When the (100) surface of Nd3Pt7Sb4 [C2/m] (ending in NdPtSb over Sb) is calculated with r2SCAN, the shift of the outer Pt atoms toward the vacuum, relative to the slab midplane is -0.45 Å, the shift of the outer Sb atoms toward the vacuum, relative to the slab midplane is 0.34 Å and the shift of the outer Nd atoms toward the vacuum, relative to the slab midplane is -0.10 Å.
We ran r2SCAN+rVV10 on a (0001)-oriented In2Bi2Se5 surface [No. 164] (Se-terminated, with Bi beneath) and found that its shift of the outer Se atoms toward the vacuum, relative to the slab midplane is -0.01 Å.